[PBEsol] Mo6PtIr (space group Pm-3): softest optical mode frequency at q = 0 (negative if unstable) = 94.79 cm-1
[r²SCAN] monoclinic YLuH4S4Cl2 (space group Pm): relative permittivity εr (electronic contribution, averaged over directions) = 3.962, mean long-wavelength refractive index = 1.991
[PBEsol] Cu3PS4 (space group Pmn21), +0.8% biaxial strain in the (001) plane: softest optical mode frequency at q = 0 (negative if unstable) = 66.55 cm-1
[r²SCAN] half-Heusler ZrRhBi (remark: doubtful): relative permittivity εr (electronic contribution, averaged over directions) = 17.30, mean long-wavelength refractive index = 4.159
[HSE06] Ir6Zn3ZrAl2 (space group Immm): volume = 14.1 Å^3/atom
[MACE-MPA-0 (machine-learned potential)] rhombohedral RbLi2As (space group R-3m) (remark: without LO-TO splitting): top zone-centre optical mode = 405 cm-1
[r²SCAN] orthorhombic Cs2Pb2I4ClBr (space group Amm2): volume = 45.3 Å^3/atom
[r²SCAN] fluorite-type platinum dialuminide (space group Fm-3m), shear strain of +3.38% between the [001] and [110] directions (remark: without LO-TO splitting): top zone-centre optical mode = 299 cm-1
[PET-OMat-S (machine-learned potential)] tetragonal Y5Te (space group P4/mmm): elastic stiffness coefficient c44 = 30.28 GPa, Poisson's ratio (Voigt–Reuss–Hill average) = 0.290, polycrystalline longitudinal sound velocity = 3.693 km s⁻¹, speed of sound (shear waves, polycrystal) = 2.008 km s⁻¹, elastic Debye temperature θD = 212.5 K
[r²SCAN] V5Mo2 (space group I4/mmm), at 5 GPa: density of electronic states g(E) within roughly 0.2 eV on either side of the Fermi level = 1.152 states/eV per atom
[r²SCAN] orthorhombic Al3AsSb2 (space group Imm2), pressurized to 3 GPa: softest optical mode frequency at q = 0 (negative if unstable) = 67.23 cm-1, Tr(κL)/3 at 300 K = 43.08 W/(m·K), isotopically pure lattice thermal conductivity κ_pure at 300 K, averaged over x, y and z = 44.01 W/(m·K)
[PBEsol] Fe3GeAl2 (space group P4/mmm): elastic stiffness coefficient c13 = 140.2 GPa, elastic stiffness coefficient c33 = 317.7 GPa, elastic stiffness coefficient c44 = 138.0 GPa, maximum spin magnetic moment on a single atom = 0.626 μ_B, Poisson's ratio (Voigt–Reuss–Hill average) = 0.259, polycrystalline longitudinal sound velocity = 7.075 km s⁻¹
[PBEsol] rhombohedral KLaSTe (space group R3m): calculated bandgap energy = 1.61 eV
[HSE06] tetragonal TiAuIn2 (space group P4/mmm): volume = 19.1 Å^3/atom
[r²SCAN+rVV10] CoPd (space group P4/mmm): calculated bandgap energy = 0.00 eV [expt.: Pd0.5Co0.5 (alloy): band gap = 0 eV (metallic, no gap)]
[r²SCAN] tetragonal YScCu2O2Te2 (space group P4mm) (remark: doubtful): directional harmonic mean hole mass ⟨1/mh*⟩⁻¹ = 0.473 m_e
[OFR2] tetragonal TiSnTe (space group P4/nmm): density of electronic states g(E) within roughly 0.2 eV on either side of the Fermi level = 0.385 states/eV per atom
[SCAN+rVV10] monoclinic Cu2ZnIn2Se3S2 (space group Cm) (remark: doubtful: it includes the strain energy of another functional's geometry): Cu2ZnIn2S5–Cu2ZnIn2Se5 mixing energy (Cm endmembers as reference) = 1.245 meV atom⁻¹
[HSE06] orthorhombic Ca3GeS4 (space group Pmm2): formation energy per atom = -1.77 eV/atom
[MACE-MPA-0 (machine-learned potential)] Rh5InAl4 (space group P4/mmm): softest optical mode frequency at q = 0 (negative if unstable) = 62.84 cm-1
[PBEsol] orthorhombic Ba2Ga3Si (space group Amm2): density of electronic states g(E) within roughly 0.4 eV on either side of the Fermi level = 0.607 states/eV per atom
[LDA] Ti2Ag (space group I4/mmm), +2% uniaxial strain along [100]: softest optical mode frequency at q = 0 (negative if unstable) = 135.1 cm-1
[HSE06+D3(BJ)] VSTe (space group P3m1), on the lattice of SnSTe: calculated bandgap energy = 0.00 eV
[RPA@r²SCAN] monoclinic Na5H4F (space group C2/m): formation energy per atom = -0.85 eV/atom
[r²SCAN] trigonal Ti6O (space group P-31m), [11-20] axis strained uniaxially by +2%: density of electronic states g(E) within roughly 0.2 eV on either side of the Fermi level = 0.709 states/eV per atom, E(ε) − E(0) = 3.020 meV atom⁻¹, uniaxial stress σ (positive in tension) = 3.210 GPa
[r²SCAN] NbW3 (space group Immm): volume = 16.4 Å^3/atom
[r²SCAN+SOC] Sc3Sb2S (space group P-3m1): calculated bandgap energy = 0.00 eV
[OFR2] rhombohedral Hf2Ta3Rh (space group R-3m): formation energy per atom = -0.29 eV/atom
[r²SCAN] tetragonal La3AuGa2 (space group P4/mmm), under biaxial strain of -0.75% in the (001) plane: softest optical mode frequency at q = 0 (negative if unstable) = 45.75 cm-1
[rMS-RPBEl] cubic AgTlInAlF6 (space group F-43m): formation energy per atom = -2.12 eV/atom
[PBEsol] orthorhombic TaNb2C2 (space group Immm): resistivity ρ at 300 K = 14.7 uOhm cm
[SG4] monoclinic Co2CdGe2 (space group C2/m): volume = 14.7 Å^3/atom